Within rVV10, Sc2Ge (space group P-3m1) is found to have a wavenumber of the lowest-lying optical phonon at the Brillouin zone centre (negative if imaginary) of 170.6 cm-1.
scheelite ZrGeO4 (-0.75% biaxial strain in the (001) plane) was studied in rigid-ion Morse (force field), where its E(ε) − E(0) equals 2.279 meV/atom and its mean in-plane stress (negative in compression) equals -4.691 GPa.
Within HSE06 hybrid DFT, NaAgHgGeSSe3 (space group P1) (+1% biaxial strain in the (010) plane) is found to have an average volume per atom of 27.0 Å³ per atom.
Within B3PW91, SiSn (space group P-6m2) is found to have a calculated minimum direct band gap of 1.077 eV.
ordered Cs1.5K0.5LiP (space group Pm, #6) (+1.12% shear strain between [001] and [010]) was studied in r2SCAN meta-GGA, where its wavenumber of the lowest-lying optical phonon at the Brillouin zone centre (negative if imaginary) equals 38.02 cm-1, its orientationally averaged electronic relative permittivity εr,∞ equals 5.471 and its isotropically averaged refractive index n(λ → ∞) equals 2.339.
Within DFT (PBEsol), GaLiSiSe4 (space group I-4, #82) is found to have a heat of formation of -0.69 eV per atom.
Within DFT (PBEsol), TlHGeF6 (space group P1, #1) (remark: doubtful) is found to have a hole effective mass (harmonic mean over directions) of 2.166 m₀.
V3Ta2TiC3 (space group P3m1, #156) was studied in PET-OMat-S (machine-learned potential), where its average volume per atom equals 12.3 Å³ per atom.
ordered In0.5Ga0.5S (space group R3m, #160) (-3% biaxial strain in the (0001) plane) was studied in r2SCAN+D3(BJ), where its E(ε) − E(0) equals 18.02 meV/atom and its mean in-plane stress (negative in compression) equals -4.149 GPa.
Within DFT (PBEsol), Nb7Ta2 (space group C2/m, #12) (-1% biaxial strain in the (100) plane) is found to have an average volume per atom of 17.5 Å³ per atom.
Within HSE06+D3(BJ), HfPt2Se6 (space group R-3) (on the lattice of HfPt2S6) is found to have a calculated electronic band gap of 0.59 eV.
Fe8Co2SnSi (space group I4/mmm) was studied in DFT (PBEsol), where its elastic stiffness c13 equals 180.4 GPa, its elastic stiffness c33 equals 310.9 GPa, its elastic stiffness c44 equals 115.2 GPa, its largest atomic spin magnetic moment equals 2.687 μB, its Poisson's ratio (Voigt–Reuss–Hill average) equals 0.318 and its polycrystalline P-wave velocity equals 6.236 km s⁻¹.